Task: estimate the r²SCAN+U result for MnCu₃O₆ in Cmmm.
Answer: bulk modulus B 184 GPa

Q: What does r2SCAN meta-GGA give for In₂AgY₂ in C2/m (remark: metallic, and in good metals electrons carry most of the heat)?
A: The B/G ratio is 1.96, the P-wave velocity VP is 4.14 km s⁻¹, the transverse acoustic velocity is 2.28 km s⁻¹, the average speed of sound is 2.54 km s⁻¹, the Debye characteristic temperature is 257 K and the κ_min is 0.56 W/mK.

Task: estimate the r2SCAN meta-GGA result for Ga₂Ag₄Cu in Cmmm.
Answer: bare Drude plasma energy 6.57 eV, lowest bare plasma energy over all polarisations 4.60 eV, lowest-energy plasmon 10.05 eV, quasi-static Q_LSPR (−ε1/ε2) at 633 nm 0.68, solar absorptance at zero transmittance 27 % and T_lum (film thickness 10 nm) 23 %

Q: What does r2SCAN meta-GGA give for RuScH₃ in Cmc2₁?
A: The energy separation between the two highest valence bands is 0.45 eV.

Task: estimate the r²SCAN+U result for elpasolite CrKRb₂F₆.
Answer: mean Cr spin moment together with the spin it induces in its surroundings 3 μB

Q: What does r2SCAN meta-GGA give for Ga₄CuPt₃Sr₂ in P-4m2?
A: The average QTAIM charge of Sr is 1.43 e, the average QTAIM charge of Pt is -1.37 e, the average QTAIM charge of Cu is -0.24 e and the average QTAIM charge of Ga is 0.37 e.

Q: What does r2SCAN meta-GGA give for MnHgPoO₆ in P312?
A: The calculated minimum direct band gap is 0.73 eV and the calculated band gap with SOC is 0.58 eV.

Task: estimate the r2SCAN meta-GGA result for Cu₂Ir₇La₃ in R-3m.
Answer: CIELAB lightness 83, CIELAB a* (+ red, − green) 1, b* (CIELAB color) 5 and chroma (C*ab) 5